Computed values

When the Sn-O bond-breaking step in wet etching of a tin-oxo resist by aqueous H<sub>3</sub>PO<sub>4</sub> (cluster model Sn(OH)<sub>3</sub>-OSn(OH)<sub>2</sub>CH<sub>3</sub>) (pathway with the entering group first bound to the metal, at 1 M etchant with 3 more explicit waters) is calculated with ωB97M-V/C-PCM//B3LYP-D4 (remark: this method missed its lab check; the change with temperature is unreliable; rough, as its top isn't a saddle; the metal has fewer neighbors than in many solids, so may react far more easily than its film; the metal may hold too few waters; ωB97M-V's barriers on metals are below measured ones; forms with a further bridge, which can be much lower, were left out), the lg(k/s⁻¹) per bond from Eyring theory at 80 °C and c(etchant) = 1 mol/L is 4.1 and the lg(k/s⁻¹) per bond from Eyring theory at 160 °C and c(etchant) = 1 mol/L is 5.7. When Si–O bond scission by water in the aqueous phase for silicon oxynitride modeled as the Si(NHSiH<sub>3</sub>)(OSiH<sub>3</sub>)(OH)-OSiH<sub>3</sub> cluster (associative reaction in pure water with 3 more waters included explicitly) is calculated with LC-ωPBE-D3(BJ)/SMD//B3LYP-D4 (remark: this method missed its lab check; the change with temperature is unreliable), the log10 of the pseudo-first-order Eyring rate constant per bond in s⁻¹ at 80 °C in pure water is -0.8 and the log10 of the pseudo-first-order Eyring rate constant per bond in s⁻¹ at 160 °C in pure water is -0.2. We ran DLPNO-CCSD(T)/CBS//B3LYP-D4 plus ωB97M-V/SMD solvation on the aqueous oxidation of the Si-Si bond of SiH(OH)-SiH2 in the ring SiH(OH)(SiH2)3 (a cluster model of amorphous silicon) by HO2⁻ (with 3 extra water molecules treated explicitly, 1 mol L⁻¹ etchant, oxidation via a multistep mechanism) (remark: this method missed its lab check; the change with temperature is unreliable) and found that its lg(k/s⁻¹) per bond from Eyring theory at 80 °C and c(etchant) = 1 mol/L is 8.7. We ran LC-ωPBE-D3(BJ)/SMD//B3LYP-D4 on the aqueous oxidation of the Si-P bond of SiH2(OH)-PH2 (a cluster model of phosphorus-doped silicon) by H2O2 (with 3 extra water molecules treated explicitly, 1 mol L⁻¹ etchant, oxidation via a multistep mechanism) (remark: this method missed its lab check; the change with temperature is unreliable; leaves out a competing branch in which the oxidant splits) and found that its lg(k/s⁻¹) per bond from Eyring theory at 80 °C and c(etchant) = 1 mol/L is -7.2. We ran LC-ωPBE-D3(BJ)/SMD//B3LYP-D4 on the rupture of the Si–N linkage of Si(NH<sub>2</sub>)<sub>2</sub>(OH)–NH<sub>2</sub> (a molecular model of silicon nitride) on reaction with the F⁻ ion in water (microsolvated by 3 extra waters, 1 mol/L etchant, associative route) (remark: this method missed its lab check; the change with temperature is unreliable; ωB97M-V's Si-N barriers are far below those from measured etch rates) and found that its lg(k/s⁻¹) per bond from Eyring theory at 80 °C and c(etchant) = 1 mol/L is 1.5. When the aqueous cleavage of the In-O bond of In(OH)2(H2O)-OSn(OH)3 (a cluster model of an oxide of In, Ga, Zn or Sn, such as IGZO or ITO) by water (hydrolytic cleavage in neat water with 3 additional explicit waters) is calculated with r²SCAN-D4/SMD//B3LYP-D4 (remark: this method missed its lab check; the change with temperature is unreliable; the metal has fewer neighbors than in many solids, so may react far more easily than its film; the metal may hold too few waters; ωB97M-V's barriers on metals are below measured ones; forms with a further bridge, which can be much lower, were left out), the log10 of the pseudo-first-order Eyring rate constant per bond in s⁻¹ at 80 °C in pure water is 8.2 and the log10 of the pseudo-first-order Eyring rate constant per bond in s⁻¹ at 160 °C in pure water is 8.7. We ran LC-ωPBE-D3(BJ)/SMD//B3LYP-D4 on the aqueous scission of the tin–oxygen bond in Sn(OH)<sub>3</sub>-OSn(OH)<sub>3</sub> (a molecular model for SnO<sub>2</sub>) by HF in the presence of H<sub>3</sub>O⁺ (pathway with the new ligand coordinating to the metal first, 3 additional explicit waters, preformed etchant complex at 1 mol/L) (remark: this method missed its lab check; the change with temperature is unreliable; the metal has fewer neighbors than in many solids, so may react far more easily than its film; the metal may hold too few waters; ωB97M-V's barriers on metals are below measured ones; forms with a further bridge, which can be much lower, were left out) and found that its log₁₀(k<sub>TST</sub>/s⁻¹) per bond (80 °C, [preassociated etchant] = 1 M) is 6.2. When the wet-etch step in which HCl in water breaks the Al-N bond of the AlN cluster model Al(OH)<sub>2</sub>(H<sub>2</sub>O)-NHAl(OH)<sub>2</sub>(H<sub>2</sub>O) (pathway with the new ligand coordinating to the metal first, 3 additional explicit waters, preformed etchant complex at 1 mol/L) is calculated with LC-ωPBE-D3(BJ)/SMD//B3LYP-D4 (remark: this method missed its lab check; the change with temperature is unreliable; the metal has fewer neighbors than in many solids, so may react far more easily than its film; the metal may hold too few waters; ωB97M-V's barriers on metals are below measured ones; forms with a further bridge, which can be much lower, were left out), the log₁₀(k<sub>TST</sub>/s⁻¹) per bond (80 °C, [preassociated etchant] = 1 M) is 4.8.